Calculated properties

## Sn at the (10-13)[1-210] symmetric tilt grain boundary in hcp Ru, substituting for Ru 2.3 Å from the boundary plane, one solute atom per 0.67 nm²
r2SCAN results
remark: this method missed its lab check
segregation energy ΔE_seg from a bulk Ru substitutional site (negative if bound): -0.33 eV

## a single Ni adatom on graphene under 3% of biaxial tension
r²SCAN+rVV10 results
remark: this method missed its lab check on barriers
ΔE_hop, easy direction: 0.334 eV

## Re adatom on a freestanding 2H-WS2 monolayer
rev-vdW-DF2 results
remark: the same atoms are lower as another defect; such values missed their lab check
donor level (+/0) above Ev: 0.05 eV
donor level (+/0) below Ec: 1.82 eV
vacuum-referenced (+1/0) charge transition level: -5.88 eV
acceptor level (0/−) above Ev: 1.41 eV
acceptor level (0/−) below Ec: 0.46 eV
vacuum-referenced (0/-1) charge transition level: -4.52 eV

## transition state of the gas-phase protolysis RhCp(CO)2 + HBr → RhBr(CO)2 + CpH, singlet reaction channel
ωB97X-D3(BJ) results
magnitude of ν_imag: 1154 1/cm
total Hirshfeld charge of the reactant 1 fragment: 0.42 e

## amorphous phase of In-Ga-Zn-O with 1:3:6 cation stoichiometry, Ga atom (with a share of the trapped electrons; neighbours O at 1.89, 1.93 and 1.94 Å; nearest metal Zn at 2.36 Å; 2.61 Å from the defect) at interstitial H (charge -1; as a hydroxyl; nearest metals Zn at 2.4 Å, Ga at 2.4 Å, Ga at 2.6 Å, Ga at 2.8 Å and Zn at 3.1 Å)
LAK on r²SCAN geometries results
remark: such values missed their lab check; a learned potential made the glass; metals trap two of the electrons, and in HSE06 such forms are almost never as stable as charge +1
gallium-71 quadrupolar coupling C_Q: -28.0 MHz
EFG tensor asymmetry: 0.17

## gas-phase negative ion formation via e⁻ + CrF5 → CrF4 + F⁻
CCSD(T)//ωB97X-D3(BJ) results
remark: not checked against measurements; some of this molecule's thresholds have a large triples correction
0 K thermochemical threshold energy: -1.99 eV

## AlRh [Pm-3m], Cd diffusion via vacancies, replacing rhodium, with a rhodium-site vacancy as its partner
r2SCAN results
remark: not checked against measurements; an upper bound; activation energies built on it missed their lab check
migration barrier in all three dimensions: 3.57 eV
peak energy of the highest impurity–vacancy exchange step, measured from the most strongly bound impurity–vacancy pair: 1.39 eV

## pristine MgO(100), ordered monolayer of the amine C6H7N (R-NH2 → RNH2*, R = phenyl), 2-molecule cell, 3.79 molecules/nm²
BEEF-vdW on rev-vdW-DF2 geometries results
remark: not checked against measurements
monolayer formation energy per molecule from the uncoated substrate and the vapor (negative values favorable): -0.68 eV

## amorphous Ga-Zn-O with Ga:Zn = 2:1, O atom (bonded to 2 Ga and 1 Zn; 3.72 Å from the defect) at interstitial H (charge -1; as a hydroxyl; nearest metals Ga at 2.4 Å, Ga at 2.4 Å, Ga at 2.6 Å, Ga at 2.9 Å and Ga at 3.0 Å)
r2SCAN results
remark: such values missed their lab check; a learned potential made the glass; metals trap two of the electrons; includes a lasting rearrangement of the glass
C_Q(¹⁷O): 5.77 MHz
EFG tensor asymmetry: 0.51

## amorphous InGaZnO4 with 6.9 OH per nm², band of the O-H stretch of hydrogen-bonded OH bonded to Ga and In (one mode per cell) at the reacting site before the step O-H* + O-AlMe2* → (O)2AlMe* + CH4 (earlier: AlMe3 monomer binds at O-H and loses Me as CH4), 1.2 nm² cell
PBEsol results
remark: one small patch, and a learned potential made the glass
average length of the stretching bonds: 0.996 Å

## bare α-quartz SiO2(0001), siloxane-reconstructed, one impact of a neutral 25 eV Kr atom, incident along the normal, aimed at a point 0.1 Å from the highest Si atom, on a line that passes 1.57 Å from O at the top and 1.51 Å from O 0.1 Å below the top, slab at 0 K
r²SCAN molecular dynamics results
remark: one trajectory, not a mean
E_kin of the remaining atoms at the final time step (547 fs): 2.56 eV
rise in the system's potential energy when the run ends at 547 fs: 4.53 eV
cumulative energy removed by heat-bath damping at the end of the run (t = 547 fs): 17.29 eV

## amorphous In-Zn oxide (In:Zn = 1:1), In atom (bonded to 5 O; to 4 O without the defect; 2.66 Å from the defect) at interstitial H (charge +1; as a hydroxyl; nearest metals Zn at 2.2 Å, In at 2.6 Å, In at 2.7 Å, In at 2.7 Å and In at 2.9 Å)
r2SCAN results
remark: not checked against measurements; a learned potential made the glass; without the cell's charged background, about 0.2 eV higher per unit of positive charge; with the core hole its sign may differ
initial-state indium 1s core-electron binding energy minus its mean value in the film without defects: 0.53 eV
In 1s BE shift (initial state only, same atom, defective minus pristine): 0.12 eV

## adsorbate-free Cu(100), N atom (in H8NSi3; bonded to 3 Si, and to Cu of the surface) of reacted trisilylamine (split into H8NSi3 (on Cu) and H (on Cu)), surface coverage 0.99 nm⁻²
RPBE ΔSCF on r²SCAN+rVV10 geometries results
remark: its lab check passed, but had no case like this; other products may be lower
N 1s BE (vs. EF, one-point calibration to experiment): 397.87 eV

## pristine (101) face of TiO2 in the anatase structure, ordered monolayer of the phosphonic acid C12H24F3O3P (R-PO(OH)2 → RPO3H* + H*, R = 12,12,12-trifluorododecyl, H* on a surface anion), 3-molecule cell, 3.88 molecules/nm²
rev-vdW-DF2 results
remark: not checked against measurements; protons moved, so the layer isn't quite the equation's product
monolayer formation energy per molecule from the uncoated substrate and the vapor (negative values favorable): -3.01 eV
energy change per unit area on reaction of the gas with the uncoated surface (negative if energy is released): -11.7 eV/nm²

## PtSi [Pnma], free-standing [010] nanowire (d = 1.35 nm), 34 atoms per unit cell, composition Pt17Si17
RPBE on rescaled r²SCAN geometries results
remark: this method missed its lab check on elements' work functions
WF: 4.69 eV

## hexagonal La2O3, La vacancy neighboring a Si dopant on a La site (V_La–Si_La), charge -1, spin 1/2, about C1 symmetry, nucleus: Si with 4 O at 1.63 to 1.68 Å and 1 La at 3.25 Å, part of the defect, 3.85 Å from the atom with the most spin
DD-PBE0 on HSE06 geometries results
remark: this charge is never the stable one; the isotropic part lacks core polarization
A_iso(²⁹Si): 0.22 MHz
axial spin-dipolar term b of the ²⁹Si A-tensor (A∥ = a_iso + 2b): -0.24 MHz

## gaseous CoCp(py), name: (cyclopentadienyl)(pyridine)cobalt
G0W0@ωB97X-D3(BJ)//ωB97X-D3(BJ) results
remark: not checked against measurements
negative of the energy of occupied level 31 relative to vacuum, counted from the highest, degenerate levels grouped: 25.9 eV
negative of the energy of occupied level 32 relative to vacuum, counted from the highest, degenerate levels grouped: 29.9 eV

## non-crystalline GeSe, reaction Ge-Ge + H2O → Ge-OH + H-Ge of one molecule with one Ge-Ge bond, local geometry of one site picked for a low-lying saddle point: 2.65 Å bond from the attacked Ge (bound to 2 Se, 2 Ge) to the leaving Ge (bound to 2 Se, 2 Ge, angles to the bond 99°, 108° and 140°)
r²SCAN on r²SCAN+rVV10 geometries results
remark: not checked against measurements; a learned potential made the glass
energy of the molecular precursor state relative to the gas-phase molecule plus the empty glass: 0.25 eV

## MoSi2 [I4/mmm], Pd interstitial (Pd_i)
RPBE on r²SCAN geometries results
remark: not checked against measurements; may not be converged with the cell's size
dissolution energy of Pd, referenced to bulk Pd: 3.89 eV

## cubic ceria, substitutional Cu impurity at the Ce site
r²SCAN with HSE06 band edges results
remark: this method missed its lab check on levels
zero-phonon line energy E_ZPL for capture of an electron by the defect with charge +2: 1.98 eV
relaxation energy for electron capture in charge state +2: 0.61 eV
mean energy of the phonons coupled to electron capture by a center of charge +2: 59 meV
lower bound on the Huang–Rhys factor S for electron capture in charge state +2: 10.4
configuration-coordinate crossing-point barrier for electron capture by the +2 charge state: 0.76 eV
full width at half maximum of the emission band at 300 K for electron capture at charge +2: 0.50 eV

## RuOF4 + SiH2Cl2 → Ru(SiH2ClO)ClF4 (addition, gas phase)
ωB97X-D3(BJ) results
remark: spin-contaminated; a species has a lower, rearranged form
q_Hirshfeld(Ru) in the product: 0.88 e
q_Hirshfeld(Si) in the product: 0.43 e

## rutile GeO2 [P4_2/mnm], N dopant on an O site neighboring a F dopant on an O site (N_O–F_O), defect charge 0, point group C2v
RPBE at r²SCAN's lattice results
interatomic distance d_N–Ge from the defect N, averaged over 3 adjacent Ge atoms: 1.818 Å
d_min(F–Ge) at the defect: 1.981 Å

## ZrC [Fm-3m], Fe interstitial (Fe_i)
PBEsol on r²SCAN geometries results
remark: not checked against measurements
dissolution energy of Fe, referenced to bulk Fe: 5.39 eV

## SiH3Cl* dissociation to SiH3* + Cl* over Si-precovered, Si-terminated TaSi2(10-12) (11.8 adatoms/nm²), periodic surface cell of 1.53 square nanometres
harmonic transition-state theory on r²SCAN+rVV10//rev-vdW-DF2 results
remark: the same calculation in rev-vdW-DF2 missed its lab check on clean surfaces' barriers
decadic logarithm of the forward rate coefficient in s⁻¹ at 200 °C: 7.2
decadic logarithm of the forward rate coefficient in s⁻¹ at 300 °C: 8.0
decadic logarithm of the forward rate coefficient in s⁻¹ at 400 °C: 8.5
base-10 logarithm of the per-site reverse rate constant in s⁻¹ at 300 °C and unit coverages: -3.6
log₁₀ of the surface reaction probability per collision from the gas phase at 300 °C: -3.9

## initially bare GaN(10-10), after adsorbing 6.1 Cl per nm², reaction Cl(g) → Cl(surface), 0.99 nm² cell
rev-vdW-DF2//r²SCAN+rVV10 results
remark: not checked against measurements; a rebuilt layer, which a real surface needn't reach
ΔEr averaged over coverage from 0 to this value: -2.90 eV

## amorphous In-Ga-Zn oxide (In:Ga:Zn = 2:1:2), O atom (neighbours Ga at 1.91 Å (which has 4 O), Zn at 2.02 Å (4 O), Zn at 2.15 Å (4 O), In at 2.18 Å (5 O); 2.38 Å from the defect) at an O vacancy (charge +2; the missing O was bonded to 1 In, 1 Ga and 2 Zn; nearest metals Ga at 2.1 Å, Zn at 2.4 Å, In at 2.6 Å, Zn at 2.8 Å and In at 3.1 Å)
HSE06 on r²SCAN geometries results
remark: such values missed their lab check; a learned potential made the glass; includes a lasting rearrangement of the glass
C_Q(¹⁷O): -2.03 MHz
EFG tensor asymmetry: 0.89

## Si [Fd-3m], Si-site Zr impurity at the Frank partial bounding an extrinsic stacking fault, Burgers vector 1/3⟨111⟩, line along ⟨110⟩, fault plane (111), core structure: 5/7 ring, with every atom fourfold, one defect per 15.4 Å of line
r2SCAN results
nearest-neighbour distance of Zr in the bulk, charge state 0: 2.54 Å
Löwdin charge of Zr in the bulk, charge state 0: 0.62 e
V_rel in bulk (charge state 0): 6.6 Å^3

## polar Pca2₁ phase of ZrO2 with 6.25 cat.% Ge and 6.25 cat.% Ti, cell and ions relaxed to zero stress, single Zr28Ge2Ti2O64 SQS cell
HSE06 results
remark: not checked against measurements; the polar phase is strongly distorted
theoretical bandgap energy (counting any defect levels): 5.01 eV

## hydroxylated monoclinic HfO2(-111), with 2.3 terminal OH and 2.3 bridging OH per nm², C atom (in C5O5W; bonded to O and W; C-O 1.14 Å, C-W 2.07 Å; one of 4 alike) of the adsorbed product of the step W(CO)6 → W(CO)5* + CO, coverage 0.76 per nm²
r²SCAN on r²SCAN+rVV10 geometries results
remark: the product may have lower forms
ground-state QTAIM charge of C: 0.87 e
C Bader charge (core-hole state, incl. hole charge): 0.35 e
increase in the adsorbate's Bader electron population with the core hole (an overestimate of the charge transfer): 0.16
initial-state C 1s CLS range over like atoms (max − min): 0.07 eV

## reaction Mo(PhEt)2* → Mo(PhEt)* + PhEt* on Mo(321) precovered with 7.8 H per nm², 1.67 nm² cell, PhEt: ethylbenzene
harmonic transition-state theory on rev-vdW-DF2 results
remark: this method missed its lab check on clean surfaces' barriers; an adsorbate's ring lies on the surface, and has nearly left its metal; DFT didn't follow the whole path; may be too fast, as any rise to the separated fragments isn't counted
decadic logarithm of the forward rate coefficient in s⁻¹ at 200 °C: 8.3
decadic logarithm of the forward rate coefficient in s⁻¹ at 300 °C: 9.2
decadic logarithm of the forward rate coefficient in s⁻¹ at 400 °C: 9.9

## V [Im-3m], [100] tensile deformation with full transverse and shear relaxation
PBEsol results
true stress at 1% elongation: 1.89 GPa
true stress at 2.5% elongation: 4.61 GPa
true stress at 5% elongation: 8.73 GPa

## 2H-AlN, Ir dopant on an Al site (Ir_Al), charge state -1, 3 unpaired electrons, free-carrier scattering neglected, directionally averaged
PBEsol (partly with r²SCAN force constants) + T-matrix and Boltzmann transport results
remark: the same calculation in r2SCAN missed its lab check on dopants that give free carriers; the defect's scattering is probably a little low; leaves out scattering by the defect's spin or reorientation
κph (T = 300 K, n_def = 1 × 10¹⁷ cm⁻³): 309 W/mK
300 K lattice thermal conductivity at a defect density of 1E18 cm-3: 292 W/mK
kL (300 K, defect conc. 1e19 cm⁻³): 233 W/mK
phonon thermal conductivity at 300 K and a defect density of 1 × 10²⁰ cm⁻³: 102 W/mK
300 K lattice thermal conductivity at a defect density of 1E21 cm-3: 23.0 W/mK